| crystal | space group | functional | bulk modulus [GPa] | experimental value |
|---|---|---|---|---|
| hexagonal close-packed nickel | - | r2SCAN+rVV10 | 212 | Ni (Fm-3m): bulk modulus = 186 GPa (300 K) |
| D019 Ni3In | - | MACE-MPA-0 (machine-learned potential) | 151 | - |
| selenium | Pm-3m, #221 | MACE-MPA-0 (machine-learned potential) | 68 | Se (hexagonal, P3121): bulk modulus = 9.1 GPa (298 K) |
| CsMoSeO6 | P312 | MACE-MPA-0 (machine-learned potential) | 38 | - |